Simulation summary

crystal  space group  functional  self-trapped hole level depth [eV]  self-trapping energy of the hole polaron [eV]
orthorhombic strontium tellurate  Pbcn, orthorhombic  DFT-r2SCAN  2.58  1.047
triclinic La2B4O9  P-1, triclinic  DFT-r2SCAN  2.19  0.886